Computed values

* Ta-Ni compound Ta3Ni2 (I4/mmm, No. 139): PET-OMat-S (machine-learned potential) lowest zone-centre optic mode frequency (negative when imaginary) 93.83 cm^-1
* Ge2P2Te5 (P-3m1, No. 164): LDA lowest zone-centre optic mode frequency (negative when imaginary) -74.09 cm^-1
* HfZr2TiO8 (P-42m), +0.5% biaxial strain in the (100) plane: r2SCAN lowest zone-centre optic mode frequency (negative when imaginary) 112.0 cm^-1, average ε∞ 5.240, mean long-wavelength refractive index 2.289
* Y-Mg-Ga compound YMgGa (P6_3mc, No. 186), at 4 GPa: PET-OMat-S (machine-learned potential) lowest zone-centre optic mode frequency (negative when imaginary) 84.55 cm^-1
* B5N2P2Sb (R3m, No. 160): r2SCAN lowest zone-centre optic mode frequency (negative when imaginary) 76.17 cm^-1
* ordered Mo0.5W0.5Se2 (P-6m2, No. 187): rVV10 lowest zone-centre optic mode frequency (negative when imaginary) 22.44 cm^-1
* Cd4Mg2S3Se3 (Cm, No. 8), on the lattice of Mg2Pb4S3Se3: r2SCAN lowest zone-centre optic mode frequency (negative when imaginary) -43.00 cm^-1
* Hg6S5Se (Pmm2): PET-MAD-S 1.6 (machine-learned potential) lowest zone-centre optic mode frequency (negative when imaginary) 17.69 cm^-1
* AlB4N5 (I-4m2, No. 119), +1% uniaxial strain along [110]: PBEsol lowest zone-centre optic mode frequency (negative when imaginary) 243.2 cm^-1, orientation-averaged phonon thermal conductivity at room temperature 239.3 W m⁻¹ K⁻¹, κph(300 K) perpendicular to the c axis 294.9 W m⁻¹ K⁻¹, average lattice thermal conductivity of the isotopically pure crystal at room temperature 277.4 W m⁻¹ K⁻¹
* Sn3Si2Ge (Imm2, No. 44), -1.5% biaxial strain in the (001) plane, other dimensions held: r2SCAN lowest zone-centre optic mode frequency (negative when imaginary) 62.20 cm^-1
* copper tin bromide (Cu2SnBr6) (R-3, No. 148), at 4 GPa: r2SCAN+D3(BJ) lowest zone-centre optic mode frequency (negative when imaginary) 33.85 cm^-1
* mercury manganese selenide (HgMnSe2) (R3m, No. 160): r2SCAN (remark: not the ground state) lowest zone-centre optic mode frequency (negative when imaginary) 18.08 cm^-1